Simulation summary

| crystal | symmetry | case | functional | remark | defect–defect interaction energy (negative if attractive) [eV] |
|---|---|---|---|---|---|
| Au$_2$K$_8$TeCl$_5$ | Fmm2 | near configuration | DFT (PBEsol) | - | -2.111 |
| Ga$_6$AuPd$_5$Mg$_3$Ca$_3$ | C2/m | near configuration | r2SCAN+SOC | doubtful: it includes the strain energy of another functional's geometry | 0.032 |
| Zn11CdS2Se10 | P1 | close pair | r2SCAN+SOC | doubtful: it includes the strain energy of another functional's geometry | -0.042 |
| PtNi$_8$Si$_3$ | P$\bar{1}$ | middle one of the dopant pairs | HSE06 hybrid DFT | doubtful: it includes the strain energy of another functional's geometry | -0.519 |
| BiTi$_5$Mg$_3$O$_{15}$ | P1 | two solute atoms far from each other | HISS | doubtful: it includes the strain energy of another functional's geometry | -1.030 |
| AlGa$_7$SiAs$_7$ | P1 | near configuration | MACE-MPA-0 (machine-learned potential) | - | 0.116 |
| Al$_4$Ga$_4$ON$_7$ | R3m | middle one of the dopant pairs | PET-OMat-S (machine-learned potential) | - | 1.816 |
| Mo$_3$TaSe$_7$Cl | P1 | middle one of the dopant pairs | r2SCAN meta-GGA | doubtful: it includes the strain energy of another functional's geometry | 0.395 |